Calculated properties

We ran PBEsol + Landauer transport on Ag substituting for Sc at the Σ5 (210)[001] symmetric tilt grain boundary in L12 Al3Sc (solute coverage 0.89 atoms/nm²) (remark: the same calculation in r2SCAN missed its lab check on pure metals' clean boundaries; may not be converged) and found that its solute-induced increase in specific grain boundary resistance is 0.22 fΩ m², its resistance-area product is 1.70 fΩ m², its mean electron reflection probability is 49.6 % and its ballistic Landauer conductance per unit area is 0.2919 ×10¹⁵ S/m².

When substitutional N at a top-layer Al site of the Al/Ni-terminated NiAl(110) surface (N displaced from the lattice site after relaxation) is calculated with rev-vdW-DF2, the z(N) − z(top atoms of clean surface) is 0.14 Å, the distance of N from the ideal lattice position is 2.34 Å, the N–Ni NN distance is 1.81 Å, the N–Al NN distance is 1.89 Å, the Bader charge on N is -1.61 e and the maximum displacement of the host atoms is 0.37 Å.

When a surface Cu atom (bonded to 9 Cu, and to Cl and Zr of the adsorbate; 0.1 Å above the adsorbate-free surface's top heavy atom; one of 4 alike) beside intact adsorbed ZrCl4 on bare Cu(111) surface (adsorbed at an areal density of 1.14/nm²) is calculated with RPBE ΔSCF on r2SCAN+rVV10 geometries (remark: its lab check passed, but had no case like this), the Fermi-referenced Cu 2p3/2 XPS binding energy calibrated to a single measured peak is 932.58 eV and the ΔBE(Cu 2p3/2) vs. the substrate peak is -0.23 eV.

When CPbTi2 MAX phase is calculated with RPBE (remark: not checked against measurements), the Sharvin conductance per unit area through the (0001) plane is 0.265 ×10¹⁵ S/m², the Sharvin conductance per unit area through the (10-10) plane is 0.683 ×10¹⁵ S/m², the Sharvin conductance per unit area through the (11-20) plane is 0.682 ×10¹⁵ S/m², the Sharvin conductance per unit area through the (10-11) plane is 0.676 ×10¹⁵ S/m² and the ⟨G/A⟩ in the ballistic limit, averaged over all plane normals is 0.577 ×10¹⁵ S/m².

When TiO2 in the rutile structure with Sc on 2 of the Ti sites and F on 2 of the O sites in 8 formula units (most stable of the configurations considered, sp. gr. P1, a ≤ b (ideal rutile axes), single domain at 0 K, cell fixed at its stress-free shape and volume) is calculated with r2SCAN+rVV10 with PBEsol's Born charges and ε∞ (remark: this method missed its lab check; the cell is polar, so this may be a frozen ferroelectric's response; undoped rutile TiO2 comes out much too soft), the effective dielectric constant along the a axis over a ±1 MV/cm field range is 74.2, the induced polarization P_ind (1 MV/cm, E ∥ a, stiffer sense) is 6.14 μC/cm2, the dielectric energy density under 1 MV/cm applied in the less polarizable sense along a is 3.02 J/cm³, the dielectric polarisation induced along a by a 1 MV cm⁻¹ field in the higher-permittivity sense is 6.83 μC/cm2 and the dielectric energy density under 1 MV/cm applied in the more polarizable sense along a is 3.49 J/cm³.

When Si dangling bond (two Si and one O back bonds) near the interface of HfO2 on Si(001) with a SiO2 interlayer (0.6 Å beneath the top (001) surface of Si in contact with SiO2, interface 1) is calculated with DFT-HSE06 (remark: one site in one model; shallow levels aren't counted), the ground-state charge state in the p-type limit (EF at the Si VBM) is 1 e and the stable defect charge at the n-type limit of the Si gap (EF = E_CBM) is 0.00 e.

When the reaction Zr* + 4 F* + 3 Sn(acac)2(g) → Zr vacancy + ZrF(acac)3(g) + 3 SnF(acac)(g) at a top Zr atom (originally bonded to 6 F) on (-111) crystal plane of beta-phase ZrF4, as a surface (1.80 nm² supercell) is calculated with ωB97M-V//r2SCAN+rVV10 (remark: r2SCAN+rVV10 missed its lab check on which materials etch), the overall reaction energy per removed atom is 1.89 eV.

We ran PBEsol (partly with r2SCAN force constants) + T-matrix and Boltzmann transport on N at a substitutional site in Si (neutral, off-center N, 1 unpaired electron, defect concentration 1×10²⁰ cm⁻³, 300 K, RTA) (remark: the same calculation in r2SCAN missed its lab check; leaves out scattering by the defect's spin or reorientation; from a small supercell, whose images affect the defect strongly; sensitive to a small gap between the defect's levels) and found that its ν at 50% cumulative κL is 1.4 THz and its phonon mean free path Λ corresponding to a normalized cumulative thermal conductivity of 50% is 1600 nm.

When gaseous Hf(CH2SiMe3)Cl3⁺ (doublet, rearranged, cation of: trichloro(trimethylsilylmethyl)hafnium) is calculated with ωB97X-D3(BJ), the net Hirshfeld charge on the Hf atom is 0.64 e, the Hirshfeld charge q(Cl) per atom is -0.10 e, the unpaired spin population on hafnium from Hirshfeld analysis is 0.10 and the Hirshfeld ρs per Cl atom is 0.02.

We ran binary-encounter-Bethe (BEB) theory on Hartree-Fock orbitals with an ωB97M-V threshold on gaseous SiH3(NEtMe) (name: (ethylmethylamino)silane) (remark: not checked against measurements) and found that its total ionization cross section at an incident electron energy of 70 eV is 14.4 Å², its total ionization cross section at an incident electron energy of 100 eV is 14.0 Å², its total ionization cross section at an incident electron energy of 200 eV is 10.9 Å², its total ionization cross section at an incident electron energy of 500 eV is 6.34 Å² and its total ionization cross section at an incident electron energy of 1000 eV is 3.82 Å².

We ran a mean-field microkinetic model on rev-vdW-DF2 (worse than guessing on published processes) on thermal atomic layer deposition of rhodium on Rh(111) by sequential exposure to CpRh(CO)2, O2 and CH3OH (doses: 10 Pa for 2 s then 100 Pa for 10 s then 100 Pa for 10 s, with 5 s purges) (remark: this model missed its lab check; depends on steps whose barriers are unknown; the model has no sink for the precursor's carbon, so any that stays limits growth; self-limited growth) and found that its net growth per cycle of rhodium at a deposition temperature of 200 °C is 10 atoms/nm², its net growth per cycle of rhodium at a deposition temperature of 300 °C is 7.1 atoms/nm² and its net growth per cycle of rhodium at a deposition temperature of 400 °C is 4.3 atoms/nm².

We ran DFT-r2SCAN on a Ga atom (neighbours O at 1.82, 1.83, 1.84 and 1.86 Å; nearest metal Zn at 2.91 Å; 2.6 Å from the defect) at interstitial H (charge 0; as H on metal; nearest metals Zn at 1.7 Å, In at 2.3 Å, Zn at 2.5 Å, Ga at 2.6 Å and Ga at 3.2 Å) in amorphous In-Ga-Zn oxide (In:Ga:Zn = 1:3:6) (remark: a learned potential made the glass; the structure isn't a minimum in HSE06; this method's Ga and In couplings were 30 to 70% too small in two measured radicals; the isotropic part lacks core polarization; this form is never the stable one in HSE06) and found that its Fermi contact term of the ⁶⁹Ga nucleus is -22.2 MHz, its ⁶⁹Ga principal hyperfine coupling (smallest in magnitude) is -21.7 MHz, its ⁶⁹Ga hyperfine coupling Ayy (intermediate-magnitude principal value) is -22.3 MHz and its principal value of A(⁶⁹Ga) with the largest magnitude is -22.8 MHz.

We ran r2SCAN with HSE06 band edges on a substitutional Y impurity at the Zn site in SeZn (remark: this method missed its lab check) and found that its highest thermodynamically stable charge state is 1 e and its lowest stable charge state is 0.00 e.

When the gas-phase reaction RhCp(cod) + NH3 → Rh(NH2)(cod) + CpH (cod: 1,5-cyclooctadiene) is calculated with r2SCAN-D4//PBE0-D3(BJ) (remark: not checked against measurements; the saddle lies below the separated products; the barrier from the reactants' complex may be much higher), the enthalpy of activation at 298 K (one step, relative to separated reactants) is 129.7 kJ/mol.

We ran r2SCAN+rVV10 on wurtzite AlN with 16.7% In on the cation sublattice, the In atoms filling neighboring basal planes in turn (σ = 0, Al40In8N48 supercell) and found that its ECN of Al is 4.0, its mean bond distance of Al to its bonded neighbours is 1.906 Å, its ECN of In is 4.0, its mean bond distance of In to its bonded neighbours is 2.088 Å, its ECN of N is 3.9 and its mean bond distance of N to its bonded neighbours is 1.924 Å.

When an SnS-type monolayer of SnS (at +2% strain along the armchair axis with the other axis held, in a form with the cell's two metals shifted opposite ways, on the polar form's lattice) is calculated with r2SCAN+rVV10 (remark: not checked against measurements), the total energy minus that of the polar form is 89.21 meV per 4-atom cell.